First-principles data

compound  space group  case  expt.  method  remark  result
ordered Sn0.1Ge0.5Si0.4  I-4  temperature: 300  -  HSE06 hybrid DFT  -  largest eigenvalue of the κl tensor at 300 K (HSE06 + BTE) 40.00 W/(m·K); isotopically pure mean κL at 300 K (HSE06, BTE) 46.94 W/(m·K); relative weight of the four-phonon channel in the scattering of phonons that carry heat, from HSE06-based Boltzmann transport at 300 K 7.4 %; phonon mean-free-path at a normalised accumulated thermal conductivity of 0.5 at 300 K (Peierls–Boltzmann equation, HSE06) 674.2 nm; κL along a at 300 K (HSE06, BTE) 40.00 W/(m·K); κL along b at 300 K (BTE, HSE06) 40.00 W/(m·K)
Ca2LaTaO6  P21  temperature: 300  -  HSE06 hybrid DFT  -  largest eigenvalue of the κl tensor at 300 K (HSE06 + BTE) 2.01 W/(m·K); isotopically pure mean κL at 300 K (HSE06, BTE) 1.91 W/(m·K); relative weight of the four-phonon channel in the scattering of phonons that carry heat, from HSE06-based Boltzmann transport at 300 K 18.0 %; phonon mean-free-path at a normalised accumulated thermal conductivity of 0.5 at 300 K (Peierls–Boltzmann equation, HSE06) 25.0 nm; κL along a at 300 K (HSE06, BTE) 2.01 W/(m·K); κL along b at 300 K (BTE, HSE06) 1.91 W/(m·K)
Ba3Lu2YInO9  R3  temperature: 300  -  HSE06 hybrid DFT  -  largest eigenvalue of the κl tensor at 300 K (HSE06 + BTE) 1.90 W/(m·K); isotopically pure mean κL at 300 K (HSE06, BTE) 1.77 W/(m·K); relative weight of the four-phonon channel in the scattering of phonons that carry heat, from HSE06-based Boltzmann transport at 300 K 12.2 %; phonon mean-free-path at a normalised accumulated thermal conductivity of 0.5 at 300 K (Peierls–Boltzmann equation, HSE06) 32.7 nm; κL along a at 300 K (HSE06, BTE) 1.71 W/(m·K); κL along b at 300 K (BTE, HSE06) 1.71 W/(m·K)
zinc-blende ZnS  F-43m  temperature: 300  thermal conductivity 27 W/(m K) (m-ZnS grade)  HSE06 hybrid DFT  -  largest eigenvalue of the κl tensor at 300 K (HSE06 + BTE) 35.39 W/(m·K); isotopically pure mean κL at 300 K (HSE06, BTE) 39.50 W/(m·K); relative weight of the four-phonon channel in the scattering of phonons that carry heat, from HSE06-based Boltzmann transport at 300 K 17.6 %; phonon mean-free-path at a normalised accumulated thermal conductivity of 0.5 at 300 K (Peierls–Boltzmann equation, HSE06) 303.7 nm; κL along a at 300 K (HSE06, BTE) 35.39 W/(m·K); κL along b at 300 K (BTE, HSE06) 35.39 W/(m·K)
Ba3Sc2S6  R-3c  temperature: 300  -  HSE06 hybrid DFT  -  largest eigenvalue of the κl tensor at 300 K (HSE06 + BTE) 3.10 W/(m·K); isotopically pure mean κL at 300 K (HSE06, BTE) 2.10 W/(m·K); relative weight of the four-phonon channel in the scattering of phonons that carry heat, from HSE06-based Boltzmann transport at 300 K 5.9 %; phonon mean-free-path at a normalised accumulated thermal conductivity of 0.5 at 300 K (Peierls–Boltzmann equation, HSE06) 23.9 nm; κL along a at 300 K (HSE06, BTE) 1.58 W/(m·K); κL along b at 300 K (BTE, HSE06) 1.58 W/(m·K)
ordered Ga0.5Al0.5N  P3m1  temperature: 300  -  HSE06 hybrid DFT  -  largest eigenvalue of the κl tensor at 300 K (HSE06 + BTE) 213.37 W/(m·K); isotopically pure mean κL at 300 K (HSE06, BTE) 200.84 W/(m·K); relative weight of the four-phonon channel in the scattering of phonons that carry heat, from HSE06-based Boltzmann transport at 300 K 3.0 %; phonon mean-free-path at a normalised accumulated thermal conductivity of 0.5 at 300 K (Peierls–Boltzmann equation, HSE06) 524.3 nm; κL along a at 300 K (HSE06, BTE) 213.37 W/(m·K); κL along b at 300 K (BTE, HSE06) 213.37 W/(m·K)
ordered TlAgHg0.5Zn1.5As2Se6  C2  temperature: 300  -  HSE06 hybrid DFT  -  largest eigenvalue of the κl tensor at 300 K (HSE06 + BTE) 0.25 W/(m·K); isotopically pure mean κL at 300 K (HSE06, BTE) 0.25 W/(m·K); relative weight of the four-phonon channel in the scattering of phonons that carry heat, from HSE06-based Boltzmann transport at 300 K 25.1 %; phonon mean-free-path at a normalised accumulated thermal conductivity of 0.5 at 300 K (Peierls–Boltzmann equation, HSE06) 1.1 nm; κL along a at 300 K (HSE06, BTE) 0.25 W/(m·K); κL along b at 300 K (BTE, HSE06) 0.24 W/(m·K)
Te2O5 (ditellurium pentoxide)  P21  temperature: 300  -  HSE06 hybrid DFT  -  largest eigenvalue of the κl tensor at 300 K (HSE06 + BTE) 8.13 W/(m·K); isotopically pure mean κL at 300 K (HSE06, BTE) 5.89 W/(m·K); relative weight of the four-phonon channel in the scattering of phonons that carry heat, from HSE06-based Boltzmann transport at 300 K 11.9 %; phonon mean-free-path at a normalised accumulated thermal conductivity of 0.5 at 300 K (Peierls–Boltzmann equation, HSE06) 36.6 nm; κL along a at 300 K (HSE06, BTE) 6.76 W/(m·K); κL along b at 300 K (BTE, HSE06) 8.13 W/(m·K)
CuSeO3 (copper(II) selenite)  Pnma  temperature: 300  -  HSE06 hybrid DFT  without scattering by spins  largest eigenvalue of the κl tensor at 300 K (HSE06 + BTE) 3.39 W/(m·K); isotopically pure mean κL at 300 K (HSE06, BTE) 2.84 W/(m·K); κL along a at 300 K (HSE06, BTE) 2.97 W/(m·K); κL along b at 300 K (BTE, HSE06) 3.39 W/(m·K); lattice thermal cond. κ_latt ∥ c (T = 300 K, HSE06, Boltzmann eq.) 2.08 W/(m·K)
CeHfSbO6  P312  temperature: 300  -  HSE06 hybrid DFT  without scattering by spins  largest eigenvalue of the κl tensor at 300 K (HSE06 + BTE) 7.74 W/(m·K); isotopically pure mean κL at 300 K (HSE06, BTE) 7.01 W/(m·K); κL along a at 300 K (HSE06, BTE) 7.74 W/(m·K); κL along b at 300 K (BTE, HSE06) 7.74 W/(m·K); lattice thermal cond. κ_latt ∥ c (T = 300 K, HSE06, Boltzmann eq.) 5.49 W/(m·K)
AlAsO4 (aluminium arsenate)  Cmmm  temperature: 300  -  HSE06 hybrid DFT  -  largest eigenvalue of the κl tensor at 300 K (HSE06 + BTE) 70.04 W/(m·K); isotopically pure mean κL at 300 K (HSE06, BTE) 49.93 W/(m·K); relative weight of the four-phonon channel in the scattering of phonons that carry heat, from HSE06-based Boltzmann transport at 300 K 4.3 %; phonon mean-free-path at a normalised accumulated thermal conductivity of 0.5 at 300 K (Peierls–Boltzmann equation, HSE06) 74.2 nm; κL along a at 300 K (HSE06, BTE) 25.90 W/(m·K); κL along b at 300 K (BTE, HSE06) 53.57 W/(m·K)
AlSiCN  P3m1  temperature: 300  -  HSE06 hybrid DFT  -  largest eigenvalue of the κl tensor at 300 K (HSE06 + BTE) 340.46 W/(m·K); isotopically pure mean κL at 300 K (HSE06, BTE) 316.24 W/(m·K); relative weight of the four-phonon channel in the scattering of phonons that carry heat, from HSE06-based Boltzmann transport at 300 K 1.6 %; phonon mean-free-path at a normalised accumulated thermal conductivity of 0.5 at 300 K (Peierls–Boltzmann equation, HSE06) 452.1 nm; κL along a at 300 K (HSE06, BTE) 340.46 W/(m·K); κL along b at 300 K (BTE, HSE06) 340.46 W/(m·K)